Compound; Space group; Case; Method; Remark; Result; experiment
HfGeSi2O8; No. 6; -; PET-OMAD-S+D3(BJ) (machine-learned potential); -; volume per atom 9.2 Å3/atom; -
CoMnB8; No. 10; +1.5% (001) biaxial strain; PBE; -; magnetic moment per atom 0.12 Bohr magnetons per atom; -
Ru5Nb2Ta2Ti; No. 123; -; r2SCAN; -; "cell parameter a 3.063 Å; c lattice constant 16.59 Å; calculated density 11.75 g/cc; avg. NN distance rNN 2.690 Å; minimum distance from Ru to its nearest neighbors 2.659 Å; longest Ru–X distance (X = first-shell neighbor) 3.209 Å"; -
PdNiGe2; Pmn21; +5.4% shear strain between [100] and [001]; PBEsol; -; "DOS near EF (about ±0.2 eV) 0.322 states/eV per atom; strain energy Es 9.262 meV per atom; tangential stress 3.733 GPa"; -
WO3 (tungstic oxide); No. 221; uniaxial strain ∥ [001]: -2%; PBE; -; calculated lowest direct band-gap energy E_dir 1.611 eV; unstrained WO3 (P21/c): smallest direct gap 3.5 eV (direct optical gap, photoelectrochemical)
AlInAsSb; Pmm2; -; MACE-MPA-0 (machine-learned potential); without LO-TO splitting; highest phonon wavenumber at q = 0 (without LO–TO splitting) 299 1/cm; -
Ru2Pt2GeSi; No. 160; -; PBE; doubtful: it includes the strain energy of another functional's geometry; E_f -0.26 eV atom⁻¹; -
Ag6AlSb; Pmm2; -; r²SCAN+rVV10; doubtful: it includes the strain energy of another functional's geometry; E_f 0.03 eV atom⁻¹; -
PtAuSn2; P-3m1; -; PBE; -; Debye temperature from elastic wave velocities 175.5 K; -
CuW; No. 123; -2% (001) biaxial strain; r2SCAN; -; calculated E_gap 0.00 eV; -
SnMgSeTe; No. 187; external pressure of 1.5 GPa; LDA; -; DOS near EF (about ±0.2 eV) 0.514 states/eV per atom; -
Nb2VGeSi5; No. 107; external pressure of 6 GPa; LDA; -; DOS near EF (about ±0.2 eV) 0.333 states/eV per atom; -